* InGaZnO4 (P2/m), N on O's site next to N on O's site, Ga and Zn ordered in rows, charge +1, spin 1/2, on the O site with 2 Ga and 2 Zn at a mean 1.99 Å and the O site with 2 Ga and 2 Zn at a mean 1.99 Å, about C2h symmetry, nucleus: Zn with 4 O at 1.97 to 2.25 Å and 1 N at 2.29 Å, 2.29 Å from the atom with the most spin, mean of 4 alike: r²SCAN on HSE06 geometries ⁶⁷Zn quadrupolar coupling constant C_Q 17.3 MHz, net unpaired spin inside the atomic Voronoi polyhedron 0.025 electrons